DFT results

We ran r²SCAN on NiAuZn3 [P21/m] and found that its field gradient Vzz (Au) is -4.66 ×10²¹ V/m² and its field gradient's asymmetry (Au) is 0.52.
We ran r²SCAN on Sr8In2P (strontium indium phosphide) [C2/m] and found that its field gradient Vzz (In) is -10.9 ×10²¹ V/m², its field gradient's asymmetry (In) is 0.68, its quadrupole coupling size (In) is 203 MHz, its highest NQR line (In) is 32.5 MHz, its field gradient Vzz (P) is 2.29 ×10²¹ V/m² and its field gradient's asymmetry (P) is 0.49.
When LaAuN (lanthanum gold nitride) [P4/nmm] is calculated with r²SCAN, the field gradient Vzz (Au) is -26.3 ×10²¹ V/m² and the field gradient's asymmetry (Au) is 0.00.
When the Nb-Mn-Ir compound Nb2Mn3Ir [P6_3/mmc] is calculated with r²SCAN, the field gradient Vzz (Ir) is -6.62 ×10²¹ V/m², the field gradient's asymmetry (Ir) is 0.07, the quadrupole coupling size (Ir) is 131 MHz and the highest NQR line (Ir) is 65.4 MHz.